First-principles data

elementary step Mo(NH)(CO)$_{3}$* → MoN(CO)$_{3}$* + H* on β-Mo$_{2}$N(001) (Mo/N termination)
functional: RPBE//rev-vdW-DF2
activation barrier from the adsorbed reactant: 1.57 eV

bare amorphous InGaZnO4, reaction H2 → H* + H* (dissociative adsorption), 1.16 nm² cell
functional: r2SCAN+rVV10
remark: one patch of a glass that a learned potential made
zero-point correction to the activation barrier (from the adsorbed state): 0.01 eV
zero-point correction to the transition-state energy (relative to the separated reactants): 0.10 eV
zero-point correction to the adsorption energy before reaction: 0.09 eV

cyclo[C(CHCH$_{2}$)CHCHCHCHCH](ads) + O(ads) → cyclo[C(CHCH)CHCHCHCHCH](ads) + OH(ads) on Mo(111)
functional: rev-vdW-DF2
C-H distance in the transition state (breaking bond): 1.53 Å
H-O distance in the transition state (forming bond): 1.22 Å
magnitude of the transition state's imaginary frequency (rigid slab): 1419 cm-1
net Bader charge on the adsorbate in the transition state: -2.39 e
zero-point correction to the forward barrier: -0.17 eV

anatase-type TiO$_{2}$ with Zr occupying 1 of the Ti sites in 8 formula units, P-42m phase under 0% (101) epitaxial strain, crystallographic axes of ideal anatase
functional: PBEsol on r2SCAN+rVV10 geometries
remark: this method missed its lab check
optical permittivity along a: 6.56
optical permittivity along b: 6.56
optical permittivity along c: 5.95

wurtzite ZnO (P63mc), F on O's site, charge +1, no free-carrier scattering, 1e20 defects/cm³
functional: r2SCAN + T-matrix and Boltzmann transport
remark: this method missed its lab check on dopants that give free carriers; the longest shear waves are probably too slow
mean phonon-defect scattering rate from the mass change alone (0.5 THz): 2.5e-05 ns⁻¹
mean phonon-defect scattering rate from the mass change alone (1 THz): 0.00036 ns⁻¹

a-SiO$_{2}$ slab with 4.1 surface OH per nm², reaction [C4H10O3P]* + Mo(CO)6 → [C4H10O3P]Mo(CO)5* + CO at a full inhibitor layer of butylphosphonic acid (bound by BuPO3H2 + OH* → PC4H10O3* + H2O; 3.4 per nm²), 1.45 nm² of surface per supercell
functional: optB88-vdW//r2SCAN+rVV10
remark: not checked against measurements; an unconfirmed saddle; one patch of a glass that a learned potential made; the slab has a lower form
transition-state energy (relative to the separated reactants): 0.42 eV
activation barrier (from the adsorbed state): 1.44 eV

amorphous oxide with a metal composition of In:Ga:Zn = 2:1:1, O atom (bonded to 3 In and 1 Ga; 2.67 Å from the defect) at interstitial H (charge -1; as a hydroxyl; nearest metals In at 2.6 Å, Zn at 2.6 Å, In at 2.6 Å, In at 2.6 Å and Zn at 2.7 Å)
functional: LAK on r2SCAN geometries
remark: such values missed their lab check; a learned potential made the glass; it may ionize in a larger cell; metals trap two of the electrons, and in HSE06 such forms are almost never as stable as charge +1
quadrupole coupling C_Q of ¹⁷O: 3.02 MHz

adsorbed cyclo-SiSiSi on the (10-15) surface of ruthenium
functional: RPBE//rev-vdW-DF2
remark: the same calculation in rev-vdW-DF2 missed its lab check; an adsorbate's atoms are at most weakly bonded to each other
formation energy (against SiH4(g) and H2(g)): -4.59 eV

the gas-phase reaction GaMe3(NCMe) → GaMe3 + MeCN, NCMe: acetonitrile
functional: r2SCAN-D4//PBE0-D3(BJ)
remark: this method missed its lab check
bond dissociation enthalpy at 298 K: 44.0 kJ/mol

AlN(0001) with every outermost Al atom capped, 75% by NH$_{2}$ and 25% by NH$_{3}$, reaction Mo(C6H6)2 → Mo(C6H6)* + C6H6, supercell area 1.00 nm², p$_{gas}$ = 10 Pa
functional: transition-state theory on rev-vdW-DF2//r2SCAN+rVV10
remark: this method missed its lab check on sticking probabilities; a lower path may exist; an upper limit; from a constrained structure, not a true saddle; the polar slab has an unscreened field; with estimated vibrations
Arrhenius activation energy of the reaction from the adsorbed state (250 °C): 2.06 eV
log10 of the rate constant of the reaction from the adsorbed state in s⁻¹ (250 °C): -7.9

B$_{2}$H$_{6}$ on p(2×1)-O/W(110), 0.5 ML O in threefold hollows, undissociated, 0.88 molecules/nm²
functional: r2SCAN+rVV10
remark: at best metastable, as a reacted form is lower in r2SCAN+rVV10
deformation energy of the surface: 0.06 eV
deformation energy of the adsorbate: 0.05 eV
interaction energy of the deformed adsorbate and surface: -0.51 eV
nonlocal dispersion term of the adsorption energy: -0.27 eV

cleavage of hydrogen from surface-bound NH$_{2}$, with NH and H both staying adsorbed, on tetragonal MoSi$_{2}$(112) terminated by silicon
functional: harmonic transition-state theory on optB88-vdW//rev-vdW-DF2
remark: the same calculation in rev-vdW-DF2 missed its lab check on barriers
log10 of the forward rate constant in s⁻¹ (200 °C): -4.6
log10 of the forward rate constant in s⁻¹ (300 °C): -1.7
log10 of the forward rate constant in s⁻¹ (400 °C): 0.3
log10 of the backward rate constant in s⁻¹ (300 °C, per site at unit coverages): -2.6

hydrogen interstitial defect in amorphous In-Ga-Zn oxide of metal composition In:Ga:Zn = 2:1:3, 162-atom model no. 2
functional: r2SCAN
remark: a learned potential made the glass; not checked against measurements
mean energy over all O sites, relative to the most stable form found (charge +1): 0.94 eV
standard deviation of the energy over all O sites (charge +1): 0.41 eV

amorphous Si$_{3}$N$_{4}$ functionalized with NH$_{2}$ (4.3/nm²) and NH (4.3/nm²), etch step (*N)2SiF2 + HF(g) → (*N)SiF3 + *NH (HF breaking the Si-N back bond; once the site has reacted with 1 HF), 1.16 nm² slab cell, reaction at the Si with starting bonds of 1.59 and 1.61 Å to F and 1.73 and 1.75 Å to N, of which the 1.73 Å one is cleaved
functional: r2SCAN+rVV10
remark: this method missed its lab check on barriers; its edge-sharing tetrahedra may be unusually reactive; one patch of a glass that a learned potential made; one site of one small amorphous model; the surface is metastable, as it has a lower form
activation barrier (from the adsorbed state): 1.22 eV
transition-state energy (relative to the separated reactants): 0.74 eV
reverse barrier: 0.96 eV

ferroelectric orthorhombic hafnium(IV) oxide, B interstitial migration, path: the lowest for long-range travel along one line, charge +3
functional: HSE06
remark: a rival form or path lies close; not checked against measurements
lowest principal value of the saddle's elastic dipole less the ground state's orientation average (positive if it expands the crystal): -9.6 eV
middle principal value of the saddle's elastic dipole less the ground state's orientation average (positive if it expands the crystal): 0.6 eV
highest principal value of the saddle's elastic dipole less the ground state's orientation average (positive if it expands the crystal): 5.2 eV

the reaction cyclo[CH(SiI)CHCHCHCH]* → cyclo[CH(Si)CHCHCHCH]* + I* on Si-terminated CoSi2(111)
functional: optB88-vdW//rev-vdW-DF2
remark: the same calculation in rev-vdW-DF2 missed its lab check
activation barrier from the adsorbed reactant: 0.35 eV

a 3-atom Pd cluster on bare WC(0001), ending in W, lowest form found, unreacted with the surface
functional: r2SCAN+rVV10
remark: this method missed its lab check
binding energy per atom against isolated adatoms (positive if bound): 0.09 eV
energy to detach one atom as an isolated adatom: 0.20 eV
binding energy per atom against free atoms (positive if bound): 4.96 eV

antipolar orthorhombic (Pbca) HfO2 with Ce on 6.25% of the cation sites, clamped to the polar phase's (111) plane at -3% biaxial strain, in its own lowest orientation, one quasi-random Hf30Ce2O64 cell
functional: r2SCAN+rVV10
mean Bader charge of Ce: 2.40 e
mean Bader charge of Hf: 2.72 e
mean Bader charge of O: -1.35 e

a-In$_{2}$O$_{3}$ with interstitial O, at a site where it rests at charge 0 as a peroxide ion, with O bonded to In at 2.16 Å, In at 2.22 Å, and O bonded to In at 2.11 Å, In at 2.33 Å, In at 2.53 Å, Fermi level at the conduction band minimum, against ½O2
functional: HSE06
remark: a learned potential made the glass; not checked against measurements, and a related check on crystals missed; a single hole may be bound too weakly; one site in one model
formation energy (charge -1): 0.91 eV

amorphous In-Zn-O with In:Zn = 1:2, O atom (bonded to 3 In and 1 Zn; 3.90 Å from the defect) at interstitial H (charge -1; as a hydroxyl; nearest metals Zn at 2.4 Å, In at 2.4 Å, In at 2.8 Å, Zn at 3.0 Å and In at 3.0 Å)
functional: r2SCAN
remark: such values missed their lab check; a learned potential made the glass; it may ionize in a larger cell; metals trap two of the electrons, and in HSE06 such forms are almost never as stable as charge +1
quadrupole coupling C_Q of ¹⁷O: -2.61 MHz
field-gradient asymmetry η: 0.36

wurtzite Al0.75Sc0.25N with Mg on 2.08% of the cation sites and O on 2.08% of the anion sites, stress-free, one quasi-random Al35Sc12MgN47O cell, uniform polarization reversal through the layered hexagonal structure
functional: PBEsol
spontaneous polarization (half the charge switched along c): 114.9 μC/cm²

gas-phase dissociative electron attachment e⁻ + TeH(NEtMe) → TeH + NEtMe⁻
functional: r2SCAN-D4//ωB97X-D3(BJ)
remark: not checked against measurements
thermochemical threshold energy at 0 K: 0.92 eV

clean Ge(100)-p(2×2) with buckled dimers, SiCl4 adsorbed, 1.28 nm² of surface per supercell
functional: transition-state theory on rev-vdW-DF2//r2SCAN+rVV10
remark: this method missed its lab check on desorption
Arrhenius activation energy of molecular desorption (250 °C): 0.28 eV
log10 of the rate constant of molecular desorption in s⁻¹ (150 °C): 12.3
log10 of the rate constant of molecular desorption in s⁻¹ (250 °C): 12.9

N dangling bond (backed by three Ga) with O in place of the N near the interface of SiO2 on the polar faces of Al0.25Ga0.75N, d = 1.1 Å into Al$_{0.25}$Ga$_{0.75}$N, interface 2: N-polar Al$_{0.25}$Ga$_{0.75}$N(000-1)/SiO$_{2}$
functional: r2SCAN
remark: one site in one model; not checked against measurements
passivation reaction energy (negative if exothermic) exchanging atoms with O2 molecules and N2 molecules (Fermi level at mid-gap of Al0.25Ga0.75N): -4.30 eV

Σ17 (410)/[001] symmetrical tilt grain boundary in fcc copper
functional: r2SCAN
shortest Cu-Cu distance: 2.31 Å

Co adatom on free-standing graphene with a tetravacancy (one C and its three nearest neighbours removed)
functional: HSE06+rVV10 on r2SCAN+rVV10 geometries
remark: the same calculation in r2SCAN+rVV10 missed its lab check
binding energy (at its deepest site, against the free atom, positive if bound): 3.19 eV
energy relative to an adatom on the pristine sheet (at its deepest site): -2.91 eV

the gas-phase dissociation PH2(SiH3) → PH(SiH3) + H
functional: B2GP-PLYP-D3(BJ)//ωB97X-D3(BJ)
remark: not checked against measurements
bond dissociation energy at 0 K: 3.36 eV

Cl in place of one Si atom 1.4 Å below the Si-terminated NiSi2(111) surface, Cl relaxes off the site
functional: rev-vdW-DF2
remark: this method missed its lab check on pure metals; metastable, as the impurity lies over 1 eV lower away from the site
substitution energy (Cl taken from gaseous HCl minus ½ H2, Si returned to solid Si): 2.81 eV
segregation energy (from the like site 4.6 Å deep, negative if this site is favored): -0.03 eV

amorphous In-Zn-O with In:Zn = 1:3, O atom (bonded to 1 In and 2 Zn; 3.56 Å from the defect) at interstitial H (charge -1; as H on metal; nearest metals Zn at 1.7 Å, Zn at 1.7 Å, Zn at 2.9 Å, In at 2.9 Å and Zn at 3.1 Å)
functional: LAK on r2SCAN geometries
remark: such values missed their lab check; a learned potential made the glass; usually not the lowest form at this charge
quadrupole coupling C_Q of ¹⁷O: 3.40 MHz

the aqueous oxidation of the Si-Si bond of SiH2(OH)-SiH2PH2 (a cluster model of phosphorus-doped silicon) by peracetic acid, 3 further explicit waters, etchant at 1 mol/L, multistep oxidation
functional: ωB97M-V/SMD//B3LYP-D4
remark: this method missed its lab check; in ωB97M-V/SMD it lies below a neighboring minimum, so is no barrier from that side
Gibbs energy of the first transition state relative to the separated reactants (Si-O forms and 2 H transfers, 25 °C): 72.2 kJ/mol

gaseous GaF(C2H5)2
functional: ωB97M-V//r2SCAN+rVV10
remark: only r2SCAN+rVV10 has a lab check's verdict
dimerisation energy (per dimer, negative if bound): -1.75 eV

anatase-type TiO$_{2}$ with a clean exposed (101) plane, ordered monolayer of the thiol C11H24OS (R-SH → RS* + H*, R = 11-hydroxyundecyl, H* on a surface anion)
functional: r2SCAN+rVV10 on rev-vdW-DF2 geometries
remark: this kind of calculation missed its lab check; at one density or more, protons moved, so the layer isn't quite the equation's product
packing density with the lowest energy per molecule (out of 2.58, 3.45 and 5.17): 5.17 molecules/nm²